Computed values

r²SCAN gives La2InAl2 (P4/mbm, no. 127) a field gradient Vzz (La) of 5.41 ×10²¹ V/m², a field gradient's asymmetry (La) of 0.78, a quadrupole coupling size (La) of 27.0 MHz, a highest NQR line (La) of 5.41 MHz, a field gradient Vzz (In) of -3.46 ×10²¹ V/m² and a field gradient's asymmetry (In) of 0.00.

r²SCAN predicts that Zr5Ga3 (P63/mcm, no. 193) has a field gradient Vzz (Ga) of 5.39 ×10²¹ V/m², a field gradient's asymmetry (Ga) of 0.10, a quadrupole coupling size (Ga) of 22.3 MHz and a highest NQR line (Ga) of 11.2 MHz.

r²SCAN predicts that BaAu6Ge2 (P4/mmm, no. 123) has a field gradient Vzz (Ba) of -2.60 ×10²¹ V/m², a field gradient's asymmetry (Ba) of 0.00, a quadrupole coupling size (Ba) of 14.8 MHz, a highest NQR line (Ba) of 7.41 MHz, a field gradient Vzz (Ge) of 7.33 ×10²¹ V/m² and a field gradient's asymmetry (Ge) of 0.00.

r²SCAN predicts that Sr4Ta2O9 (P-3c1, no. 165) has a field gradient Vzz (Ta) of 8.89 ×10²¹ V/m², a field gradient's asymmetry (Ta) of 0.00, a quadrupole coupling size (Ta) of 681 MHz and a highest NQR line (Ta) of 146 MHz.

r²SCAN+U gives K2CaNiF6 (Fm-3m) a field gradient Vzz (K) of 0.00 ×10²¹ V/m², a field gradient Vzz (Ca) of 0.00 ×10²¹ V/m², a field gradient Vzz (Ni) of 0.00 ×10²¹ V/m², a field gradient Vzz (F) of 5.04 ×10²¹ V/m² and a field gradient's asymmetry (F) of 0.00.

r²SCAN gives Sr3Ta2O8 (C2/c) a field gradient Vzz (Ta) of 17.7 ×10²¹ V/m², a field gradient's asymmetry (Ta) of 0.95, a quadrupole coupling size (Ta) of 1358 MHz and a highest NQR line (Ta) of 263 MHz.

r²SCAN predicts that Ba2PdPt2 (C2/c, no. 15) has a field gradient Vzz (Ba) of 11.1 ×10²¹ V/m², a field gradient's asymmetry (Ba) of 0.58, a quadrupole coupling size (Ba) of 63.4 MHz, a highest NQR line (Ba) of 33.4 MHz, a field gradient Vzz (Pd) of -8.72 ×10²¹ V/m² and a field gradient's asymmetry (Pd) of 0.04.

r²SCAN gives Ca2FeSn2 (C2/m, no. 12) a field gradient Vzz (Fe) of 2.27 ×10²¹ V/m² and a field gradient's asymmetry (Fe) of 0.71.

r²SCAN gives Sc5Zn4Ga (P4/mmm) a field gradient Vzz (Ga) of -2.89 ×10²¹ V/m², a field gradient's asymmetry (Ga) of 0.00, a quadrupole coupling size (Ga) of 12.0 MHz and a highest NQR line (Ga) of 5.99 MHz.

r²SCAN+rVV10 gives Cu2Ge3Te4 (C2/m) a field gradient Vzz (Cu) of -1.77 ×10²¹ V/m², a field gradient's asymmetry (Cu) of 0.75, a quadrupole coupling size (Cu) of 9.41 MHz and a highest NQR line (Cu) of 5.13 MHz.

r²SCAN predicts that LiIO2F2 (Cmcm, no. 63) has a field gradient Vzz (Li) of -0.21 ×10²¹ V/m², a field gradient's asymmetry (Li) of 0.34, a quadrupole coupling size (Li) of 0.204 MHz, a highest NQR line (Li) of 0.104 MHz, a field gradient Vzz (I) of -71.0 ×10²¹ V/m² and a field gradient's asymmetry (I) of 0.74.

r²SCAN+rVV10 gives CsSrScBr6 (P-31c) a field gradient Vzz (Br) of 11.4 ×10²¹ V/m², a field gradient's asymmetry (Br) of 0.48, a quadrupole coupling size (Br) of 84.8 MHz and a highest NQR line (Br) of 44.0 MHz.

r²SCAN+rVV10 predicts that Rb2Pu2ZrTe6 (C2/m, no. 12) has a field gradient Vzz (Rb) of -2.98 ×10²¹ V/m², a field gradient's asymmetry (Rb) of 0.21, a quadrupole coupling size (Rb) of 9.61 MHz, a highest NQR line (Rb) of 4.84 MHz, a field gradient Vzz (Zr) of -1.24 ×10²¹ V/m² and a field gradient's asymmetry (Zr) of 0.90.

r²SCAN gives PrNiGa2 (Cmmm) a field gradient Vzz (Ni) of -3.03 ×10²¹ V/m², a field gradient's asymmetry (Ni) of 0.15, a quadrupole coupling size (Ni) of 11.9 MHz and a highest NQR line (Ni) of 5.96 MHz.

r²SCAN+rVV10 predicts that TlInGa2I8 (I-4m2, no. 119) has a field gradient Vzz (Tl) of -3.68 ×10²¹ V/m², a field gradient's asymmetry (Tl) of 0.00, a field gradient Vzz (In) of -1.55 ×10²¹ V/m², a field gradient's asymmetry (In) of 0.00, a quadrupole coupling size (In) of 29.0 MHz and a highest NQR line (In) of 4.84 MHz.

r²SCAN predicts that FrK2Yb(PO4)2 (P-3m1, no. 164) has a field gradient Vzz (P) of -2.48 ×10²¹ V/m² and a field gradient's asymmetry (P) of 0.00.

r²SCAN+rVV10 predicts that C17H9Cl2NO3Pb (P-1) has a field gradient Vzz (N) of -7.19 ×10²¹ V/m², a field gradient's asymmetry (N) of 0.15, a quadrupole coupling size (N) of 3.55 MHz, a highest NQR line (N) of 2.80 MHz, a field gradient Vzz (Pb) of -7.67 ×10²¹ V/m² and a field gradient's asymmetry (Pb) of 0.61.

r²SCAN predicts that Y3Mg3PdGe2 (P-62m, no. 189) has a field gradient Vzz (Y) of -2.27 ×10²¹ V/m², a field gradient's asymmetry (Y) of 0.32, a field gradient Vzz (Mg) of 0.98 ×10²¹ V/m², a field gradient's asymmetry (Mg) of 0.90, a quadrupole coupling size (Mg) of 4.71 MHz and a highest NQR line (Mg) of 1.27 MHz.

r²SCAN+rVV10 predicts that C9H9NNaO7PS (P-1, no. 2) has a field gradient Vzz (N) of -6.40 ×10²¹ V/m², a field gradient's asymmetry (N) of 0.20, a quadrupole coupling size (N) of 3.16 MHz, a highest NQR line (N) of 2.53 MHz, a field gradient Vzz (S) of -23.1 ×10²¹ V/m² and a field gradient's asymmetry (S) of 0.79.

r²SCAN+rVV10 gives Li2AgVS4 (P-42m, no. 111) a field gradient Vzz (Li) of -0.051 ×10²¹ V/m², a field gradient's asymmetry (Li) of 0.54, a quadrupole coupling size (Li) of 0.049 MHz, a highest NQR line (Li) of 0.026 MHz, a field gradient Vzz (Ag) of -5.97 ×10²¹ V/m² and a field gradient's asymmetry (Ag) of 0.00.

r²SCAN+rVV10 predicts that LaSnSe (P4/nmm) has a field gradient Vzz (Se) of -4.51 ×10²¹ V/m² and a field gradient's asymmetry (Se) of 0.00.

r²SCAN+rVV10 predicts that Tl2USb2S6 (P-1, no. 2) has a field gradient Vzz (Tl) of -4.10 ×10²¹ V/m², a field gradient's asymmetry (Tl) of 0.89, a field gradient Vzz (Sb) of -18.3 ×10²¹ V/m², a field gradient's asymmetry (Sb) of 0.17, a quadrupole coupling size (Sb) of 240 MHz and a highest NQR line (Sb) of 71.5 MHz.

r²SCAN+rVV10 predicts that La2Te (I4/mmm) has a field gradient Vzz (Te) of 1.54 ×10²¹ V/m² and a field gradient's asymmetry (Te) of 0.00.

r²SCAN gives YMg14Ni (Amm2, no. 38) a field gradient Vzz (Y) of 3.71 ×10²¹ V/m², a field gradient's asymmetry (Y) of 0.80, a field gradient Vzz (Ni) of -0.79 ×10²¹ V/m², a field gradient's asymmetry (Ni) of 0.44, a quadrupole coupling size (Ni) of 3.08 MHz and a highest NQR line (Ni) of 1.59 MHz.